Simulation summary

Task: estimate the r2SCAN+rVV10 result for ScHfAsP (P63/mmc).
Answer: volume 19.0 Å³ per atom

Q: What does r2SCAN meta-GGA give for YScGa4 (Imm2)?
A: The volume is 18.9 Å³ per atom.

Q: What does r2SCAN meta-GGA give for HfTi3CN3 (R3m)?
A: The volume is 10.2 Å³ per atom.

Task: estimate the LAK result for LaBiO3 (C2/m).
Answer: volume 19.2 Å³ per atom